According to r2SCAN+rVV10, C14H12Ag2N2O4 (space group C2/c) has an Ag-site Vzz of 15.6 ×10²¹ V/m², an electric field gradient asymmetry η at the silver nucleus of 0.66, a N-site Vzz of -7.95 ×10²¹ V/m², an electric field gradient asymmetry η at the nitrogen nucleus of 0.39, a size of the N NMR quadrupolar coupling CQ of 3.93 MHz and a highest nuclear quadrupole resonance frequency of nitrogen of 3.33 MHz.